According to DFT (r2SCAN), Cd_Li in Rb₂LiAs in Cmcm, No. 63 (1 out of 8) has an a-axis lattice constant of 10.66 Å, a lattice constant b of 8.297 Å, a c of 6.237 Å, a mean dopant-site bond length (CN = 2) of 2.598 Å and a relative change in mean atomic volume of 1.734 %.